Hf₂RhAu₃ (space group P4mm) by PET-MAD-S 1.6 (machine-learned potential) → lowest optical phonon at the zone centre (negative if imaginary) 66.09 cm⁻¹
InCuAl₂O₄ (space group P6̄m2), -2.25% axial strain along [112̄0] at fixed cross-section by r²SCAN → lowest optical phonon at the zone centre (negative if imaginary) 60.86 cm⁻¹
Mn₂Ge (space group P6̄2m) by MACE-MPA-0 (machine-learned potential) (remark: doubtful: it relaxed to a cell whose proportions differ from the given one's by over 8%) → lowest optical phonon at the zone centre (negative if imaginary) 105.3 cm⁻¹
LuAgOSe (space group P4/nmm) by PBEsol → lowest optical phonon at the zone centre (negative if imaginary) 25.76 cm⁻¹
V₂Ti₄C₃N₃ (space group P3m1) by PBEsol → lowest optical phonon at the zone centre (negative if imaginary) 64.66 cm⁻¹
TaTiNbMo5 (space group I4mm) by PET-OMat-S (machine-learned potential) → lowest optical phonon at the zone centre (negative if imaginary) 120.9 cm⁻¹
WFe2Ni5 (space group I4/mmm) by r²SCAN → lowest optical phonon at the zone centre (negative if imaginary) 94.80 cm⁻¹
ZnGeN₂ (space group R3̄m) by PET-OMAD-S (machine-learned potential) → lowest optical phonon at the zone centre (negative if imaginary) 95.55 cm⁻¹
Ni₂SnBi (space group P3m1) by SevenNet-l3i5 (machine-learned potential) → lowest optical phonon at the zone centre (negative if imaginary) 34.21 cm⁻¹
wurtzite ZnPo by HSE06 → lowest optical phonon at the zone centre (negative if imaginary) 30.25 cm⁻¹
Ir5CuAl4 (space group P4/mmm) by MACE-MPA-0 (machine-learned potential) → lowest optical phonon at the zone centre (negative if imaginary) 61.33 cm⁻¹
C6H16Cu2N2O12 (space group P-1), at 0.5 GPa by r2SCAN+D3(BJ) → lowest optical phonon at the zone centre (negative if imaginary) 58.45 cm⁻¹
Mn₃Si (space group Pm3̄m) by PBEsol → lowest optical phonon at the zone centre (negative if imaginary) 232.0 cm⁻¹
ZrAuSb (space group Pnma) by PET-OMat-S (machine-learned potential) → lowest optical phonon at the zone centre (negative if imaginary) 30.14 cm⁻¹
Ag₃Co₃Al (space group R3m) by SevenNet-l3i5 (machine-learned potential) → lowest optical phonon at the zone centre (negative if imaginary) 30.37 cm⁻¹
Mg₄PdRh (space group Cmmm) by PET-OMat-S (machine-learned potential) → lowest optical phonon at the zone centre (negative if imaginary) 108.2 cm⁻¹